WC predicts that the (100) facet of Sn3Ge2 (P4/mbm) (8.0 Å thick) (remark: doubtful: it includes the strain energy of another functional's geometry) has a surface energy of 0.49 J/m2.
GGA-PBE gives the (11-20) facet of SiTiN2 (R-3m) (6.9 Å thick) a surface energy of 2.18 J/m2.
BLYP gives the (11-20) facet of alpha-Zr (P63/mmc) (8.0 Å thick) (remark: doubtful: it includes the strain energy of another functional's geometry) a surface energy of 1.27 J/m2. Experimentally, Zr (α (hcp), P63/mmc) has a mean surface energy of 1.9 J/m².
GGA-PBE gives the (001) facet of Ti3CN2 (Immm) (9.1 Å thick) a surface energy of 2.62 J/m2.
PET-MAD-S 1.6 (machine-learned potential) gives the (010) facet of AgS (C2/c) (4.2 Å thick) a surface energy of 0.78 J/m2.
GGA-PBE gives the (100) facet of SrCdGeTe4 (P-42m) (4.2 Å thick) a surface energy of 0.15 J/m2.
revTPSS gives the (010) facet of Sc2InY2N5 (Immm) (7.0 Å thick) (remark: doubtful: it includes the strain energy of another functional's geometry) a surface energy of 1.11 J/m2.
GGA-PBE gives the (11-20) facet of MoRuN2 (P63/mmc) (5.8 Å thick) a surface energy of 1.59 J/m2.
GGA-PBE predicts that the (100) facet of NbNO (I41md) (3.9 Å thick) (remark: doubtful: it includes the strain energy of another functional's geometry) has a surface energy of 0.48 J/m2.
r2SCAN+D3(BJ) gives the (110) surface of chalcopyrite CuGaSe2 (I-42d) (4.0 Å film) a surface energy of 0.49 J/m2.
GGA-PBE predicts that the (100) surface of CsLiTeO4 (I-4) (12.1 Å film) has a surface energy of 0.21 J/m2.
GGA-PBEsol gives the (100) surface of Ta2W (Fmmm) (4.8 Å film) a surface energy of 3.31 J/m2.
GGA-PBE predicts that the (100) surface of Ni2Si (Pnma) (7.5 Å film) has a surface energy of 1.77 J/m2.
r²SCAN predicts that the (111) surface of Ba (Fm-3m) (3.6 Å film) has a surface energy of 0.35 J/m2.
DFT-LDA gives the (001) facet of SnGe2O6 (C2/c) (10.6 Å thick) (remark: doubtful: it includes the strain energy of another functional's geometry) a surface energy of 1.51 J/m2.
DFT-LDA gives the (100) facet of MnCoAs (Pmm2) (5.3 Å thick) (remark: doubtful: it includes the strain energy of another functional's geometry) a surface energy of 2.03 J/m2.